First-principles data

tetragonal HfZrPt2Pd4 in P4/mmm / RPA@r²SCAN / energy of mixing from HfPtPd2 and ZrPtPd2 in the P4/mmm structure 3.903 meV/atom